Computed values

| formula | system | theory | remark | ⁷¹Ga quadrupole coupling constant (C_Q) [MHz] |
|---|---|---|---|---|
| a-In-Ga-O (cation ratio In:Ga = 1:5) | Ga atom (bonded to 4 O; 3.65 Å from the defect) at an O vacancy holding two H (charge +2; as one H on metal and a hydroxyl; the missing O was bonded to 3 Ga; nearest metals Ga at 1.9 Å, Ga at 2.2 Å, Ga at 2.3 Å, In at 3.5 Å and Ga at 3.7 Å) | HSE06 on r2SCAN geometries | such values missed their lab check; a learned potential made the glass | 25.5 |